Q: What does G0W0 with spin-orbit coupling give for NaTa3O8 [Ibam]?
A: The theoretical band gap Eg is 4.51 eV.

Task: estimate the r2SCAN+rVV10 result for SrCu2Sn2 [C2/m].
Answer: formation energy per atom -0.39 eV/atom